First-principles data

| Formula | Space group | System | Method | Result |
|---|---|---|---|---|
| LaRuSiO | P4/nmm | partner: MgO(001) | r2SCAN meta-GGA | work of adhesion to the (001) face of MgO calculated with the r²SCAN meta-GGA 1.16 J m-2; r2SCAN adhesion-to-cohesion ratio on the (001) surface of MgO 0.52 |
| B1 W2 | I4/mcm, No. 140 | partner: MgO(001) | r2SCAN meta-GGA | work of adhesion to the (001) face of MgO calculated with the r²SCAN meta-GGA 0.56 J m-2 |
| Bi13 La1 Sc26 | P4mm, No. 99 | - | r2SCAN meta-GGA | work of adhesion to the (001) face of MgO calculated with the r²SCAN meta-GGA 0.54 J m-2 |